Simulation summary

α-cristobalite SiO₂(101) surface with a single-silanol density of 4.9 nm⁻², reaction O-WF5* + BH3 → O-WHF4* + BH2F (ligand swap with a co-reactant; following O-H* + WF6 → O-WF5* + HF; the grafted W is bonded to one O of the surface), surface cell area 1.63 nm² by transition-state theory on r2SCAN+rVV10 (remark: not checked against measurements; a higher saddle may lie on the way; a lower path may exist; the products lie above the transition state) => log₁₀ of the first-order rate constant for reaction from the adsorbed state, in s⁻¹, at 400 °C 5.9